yttrium scandium gallium nitride Y2ScGaN (P4/mmm) by GGA-PBEsol => basal-plane ρλ 20.93 10⁻¹⁶ Ω m², (ρλ)_c 21.93 10⁻¹⁶ Ω m², Hill-averaged Poisson ratio 0.206, aggregate compressional wave velocity V_P 6.191 km s⁻¹, isotropic aggregate V_S 3.769 km s⁻¹, Debye temperature from elastic wave velocities 462.6 K
Zn4SeS2Te (Cm), uniaxial strain ε = +2.4% along [100] by HSE06 => calculated direct gap E_g,dir 1.587 eV, strain energy 3.188 meV per atom, uniaxial normal stress (compression negative) 1.876 GPa
SrNiAlGe2 (I4mm) by GGA-PBEsol => basal-plane ρλ 18.66 10⁻¹⁶ Ω m², (ρλ)_c 15.29 10⁻¹⁶ Ω m², Hill-averaged Poisson ratio 0.264, aggregate compressional wave velocity V_P 4.984 km s⁻¹, isotropic aggregate V_S 2.822 km s⁻¹, Debye temperature from elastic wave velocities 352.0 K
magnesium mercury zinc telluride MgHg2ZnTe4 (R3m) by GGA-PBEsol => wavenumber of the lowest-lying optical phonon at the Brillouin zone centre (negative if imaginary) 18.80 1/cm
PdNiGe2Si2 (R-3m) by HISS => mean atomic volume 15.3 Å^3/atom
In2O3 (Pbcn), +3% biaxial strain in the (001) plane by r²SCAN => maximum distance from O to its first-shell neighbors 2.365 Å, relative change in the (001) interplanar spacing -2.563 %
TiZrSeTe3 (P3m1) by rVV10 => mean atomic volume 28.9 Å^3/atom
RbCa2BO3Br2 (R32) by PBEsol0 => calculated direct gap E_g,dir 6.079 eV
BaC2N2Se2 (C2/c) by PET-OMat-S (machine-learned potential) => wavenumber of the lowest-lying optical phonon at the Brillouin zone centre (negative if imaginary) 14.45 1/cm
intermetallic Sr2AgHg (Amm2) by r²SCAN => mean atomic volume 32.5 Å^3/atom
intermetallic KMg4Bi3 (R-3m) by LDA => mean atomic volume 30.7 Å^3/atom
In2Ga2S5Se (C2) by HSE06 => calculated direct gap E_g,dir 1.042 eV